Calculated properties

TiF (space group #166), +2% biaxial strain in the (0001) plane, other dimensions held
functional: rVV10
remark: doubtful: the average over energy may be far from the value at the Fermi level itself, and can even change the other way
density of states within about 0.2 eV of the Fermi energy: 0.449 states/eV per atom
mean magnitude of the group velocity on the Fermi surface: 1.103 10⁵ m/s

Zr2CN (space group P63/mmc)
functional: BEEF-vdW
density of states within about 0.2 eV of the Fermi energy: 0.374 states/eV per atom

Fe2Pd3Ni (space group #12)
functional: PBEsol+SOC
density of states within about 0.2 eV of the Fermi energy: 0.926 states/eV per atom
largest single-site spin moment (m_max): 3.008 μ_B
maximum absolute site-resolved orbital moment m_orb: 0.061 μ_B

TaNb2VC4 (space group #156), on the lattice of TaNb2SiC4
functional: BEEF-vdW
density of states within about 0.2 eV of the Fermi energy: 0.426 states/eV per atom